First-principles data

formula; case; functional; remark; Ea(NH3(g) dissociative adsorption, r2SCAN) [eV]
κ-Mo4Zr9B; (10-10) surface; DFT-r2SCAN; on the first side of (10−10), with the saddle 0.62 eV below the gas; 0.00